With DFT-PBEsol, we obtain for CdZnGa4O8 [F-43m] a crystal density of 6.316 g/cm3, an average nearest-neighbor distance ⟨d_NN⟩ of 2.005 Å, a lattice parameter a of 8.504 Å and an average distance from the Ga site to its 6 nearest neighbors of 2.008 Å.

With DFT-PBE, we obtain for Mg2Zn2S3Se [Pm] a crystal density of 3.275 g/cm3, an average nearest-neighbor distance ⟨d_NN⟩ of 2.412 Å, a lattice parameter a of 6.528 Å, a lattice parameter b of 3.987 Å, a lattice constant c of 6.906 Å and a lattice parameter β (conventional cell) of 90.03 deg.

With DFT-PBEsol, we obtain for GeSi3O8 [Cmmm] a crystal density of 4.790 g/cm3 and an average nearest-neighbor distance ⟨d_NN⟩ of 1.781 Å.

Calculations on cubic perovskite KCdF3 with DFT-PBE yield a crystal density of 3.886 g/cm3, an average nearest-neighbor distance ⟨d_NN⟩ of 2.418 Å, a lattice parameter a of 4.467 Å and an average distance from the Cd site to its 6 nearest neighbors of 2.233 Å.

With DFT-r2SCAN, we obtain for Cd3Zn3STe5 [P3m1] a crystal density of 5.521 g/cm3, an average nearest-neighbor distance ⟨d_NN⟩ of 2.645 Å, a lattice parameter a of 4.386 Å and an average distance from the Cd site to its 4 nearest neighbors of 2.731 Å.

With DFT-PBE, we obtain for AgCuAuSn [F-43m] a crystal density of 11.14 g/cm3, an average nearest-neighbor distance ⟨d_NN⟩ of 2.868 Å, a lattice parameter a of 6.623 Å and an average distance from the Au site to its 8 nearest neighbors of 2.868 Å.

Calculations on TaNb4C5 [P-6m2] with DFT-r2SCAN yield a crystal density of 8.779 g/cm3, an average nearest-neighbor distance ⟨d_NN⟩ of 2.269 Å, a lattice parameter a of 3.057 Å, a lattice constant c of 14.32 Å and an average distance from the C site to its 6 nearest neighbors of 2.273 Å.

With DFT-PBE, we obtain for 3C-SiC [F-43m] a crystal density of 3.151 g/cm3, an average nearest-neighbor distance ⟨d_NN⟩ of 1.900 Å, a lattice parameter a of 4.389 Å and an average distance from the C site to its 4 nearest neighbors of 1.900 Å. In experiments on it, the density is 3.211 g/cm³ (3C) and a = 4.36 Å (3C, 300 K).

With DFT-r2SCAN, we obtain for ordered CdTe0.75Se0.25 [P-43m] a crystal density of 5.631 g/cm3, an average nearest-neighbor distance ⟨d_NN⟩ of 2.746 Å, a lattice parameter a of 6.453 Å and an average distance from the Cd site to its 4 nearest neighbors of 2.796 Å.

With DFT-PBEsol, we obtain for Ag2CO3 [C2/m] a crystal density of 6.047 g/cm3, an average nearest-neighbor distance ⟨d_NN⟩ of 1.683 Å, a lattice parameter a of 9.193 Å, a lattice parameter b of 5.075 Å, a lattice parameter β (conventional cell) of 111.4 deg and an average distance from the Ag site to its first coordination shell of 2.841 Å. Measurements on Ag2CO3 (monoclinic, P21/m) find a density of 6.077 g/cm³ (293 K).

With DFT (LDA), we obtain for GeSb2Se2Te2 [I-4m2] a crystal density of 6.468 g/cm3, an average nearest-neighbor distance ⟨d_NN⟩ of 2.818 Å, a lattice parameter a of 5.816 Å, a lattice constant c of 11.07 Å and an average distance from the Sb site to its 6 nearest neighbors of 2.916 Å.

With DFT-PBEsol, we obtain for ordered Mg0.5Zn0.5O [P4/mmm] a crystal density of 4.734 g/cm3, an average nearest-neighbor distance ⟨d_NN⟩ of 2.047 Å, a lattice parameter a of 3.855 Å, a lattice constant c of 2.872 Å and an average distance from the Zn site to its 4 nearest neighbors of 1.928 Å.

Calculations on white tin (Sn) with DFT-r2SCAN yield a crystal density of 7.143 g/cm3, an average nearest-neighbor distance ⟨d_NN⟩ of 3.041 Å, a lattice parameter a of 5.867 Å, a lattice constant c of 3.207 Å and a shortest interatomic distance involving Sn of 3.041 Å. Experimentally, it has a density of 7.3 g/cm³ (A5, 298 K) and a = 5.831 Å (β tetragonal).

With DFT-PBEsol, we obtain for InAlSbAs [R3m] a crystal density of 4.901 g/cm3, an average nearest-neighbor distance ⟨d_NN⟩ of 2.556 Å, a lattice parameter a of 4.337 Å, a lattice constant c of 21.12 Å and an average distance from the Sb site to its 4 nearest neighbors of 2.699 Å.

Calculations on PtMn [P4/mmm] (at 10 GPa, started as Cmmm) with DFT-PBEsol yield a crystal density of 15.17 g/cm3, an average nearest-neighbor distance ⟨d_NN⟩ of 2.641 Å and a shortest interatomic distance involving Pt of 2.641 Å.

With DFT-PBEsol, we obtain for L10 PdFe (ferromagnetic (100) sheets with alternating magnetization) a crystal density of 10.25 g/cm3 and an average nearest-neighbor distance ⟨d_NN⟩ of 2.631 Å.

Calculations on In3Ga2BN6 [P3m1] with DFT-PBE yield a crystal density of 6.175 g/cm3, an average nearest-neighbor distance ⟨d_NN⟩ of 1.929 Å, a lattice parameter a of 3.321 Å, a lattice constant c of 16.30 Å and an average distance from the B site to its 4 nearest neighbors of 1.860 Å.

With DFT-PBEsol, we obtain for GdB12 [Fm-3m] ([110] axis strained uniaxially by +1%) a crystal density of 4.533 g/cm3, an average nearest-neighbor distance ⟨d_NN⟩ of 1.804 Å, a shortest center-to-vertex distance in the B coordination polyhedron of 1.712 Å, a distance from boron to the furthest atom in its first coordination sphere of 1.796 Å and an average lateral strain of -0.136 %. In experiments on unstrained GdB12 (cubic, Fm-3m), the density is 4.475 g/cm³.

Calculations on D022 VAl3 [I4/mmm] with DFT-PBEsol yield a crystal density of 3.801 g/cm3, an average nearest-neighbor distance ⟨d_NN⟩ of 2.643 Å, a lattice parameter a of 3.738 Å, a lattice constant c of 8.247 Å and an average distance from the Al site to its 12 nearest neighbors of 2.736 Å. Measurements on it find a = 3.78, c = 8.33 Å (D0_22).

With DFT-r2SCAN, we obtain for HfCoPtSi2 [Cmme] a crystal density of 11.17 g/cm3, an average nearest-neighbor distance ⟨d_NN⟩ of 2.388 Å, a lattice parameter a of 5.424 Å, a lattice parameter b of 9.748 Å, a lattice constant c of 5.498 Å and an average distance from the Pt site to its 4 nearest neighbors of 2.411 Å.

Calculations on Al3BiAsSb [P3m1] with DFT-r2SCAN yield a crystal density of 4.806 g/cm3, an average nearest-neighbor distance ⟨d_NN⟩ of 2.586 Å, a lattice parameter a of 4.292 Å, a lattice constant c of 10.54 Å and an average distance from the Bi site to its 4 nearest neighbors of 2.693 Å.

Calculations on GaInBN3 [Amm2] with rVV10 yield a crystal density of 5.006 g/cm3, an average nearest-neighbor distance ⟨d_NN⟩ of 1.699 Å, a lattice parameter a of 6.205 Å, a lattice parameter b of 2.997 Å, a lattice constant c of 16.93 Å and an average distance from the In site to its 3 nearest neighbors of 2.056 Å.

Calculations on ScBO3 [Pmmn] with DFT-PBE yield a crystal density of 3.205 g/cm3, an average nearest-neighbor distance ⟨d_NN⟩ of 1.484 Å, a lattice parameter a of 3.424 Å, a lattice parameter b of 5.143 Å, a lattice constant c of 6.106 Å and an average distance from the Sc site to its 12 nearest neighbors of 2.594 Å. Measurements on ScBO3 (calcite type, R-3c) find a density of 3.45 g/cm³.

Calculations on KFeF3 [Pm-3m] with DFT-PBE (remark: not the ground state) yield a crystal density of 3.510 g/cm3, an average nearest-neighbor distance ⟨d_NN⟩ of 2.251 Å, a lattice parameter a of 4.158 Å and an average distance from the Fe site to its 6 nearest neighbors of 2.079 Å. In experiments on it, a = 4.12 Å (perovskite).